First-principles data

1. Zr₆Ti₄CuAg (I4/mmm): SCAN (remark: doubtful: it includes the strain energy of another functional's geometry) mixing enthalpy with respect to P4/mmm Zr₃Ti₂Ag and P4/mmm Zr₃Ti₂Cu 13.00 meV atom⁻¹